Calculated properties

a single Ti adatom on graphene; r2SCAN+rVV10; distance to the nearest C atom (at the easiest hop's saddle) 2.24 Å; height above the clean surface's outermost atom (at the easiest hop's saddle) 2.09 Å; Bader charge (at the easiest hop's saddle) 0.68 e; magnitude of its Hirshfeld spin moment (at the easiest hop's saddle) 2.88 μB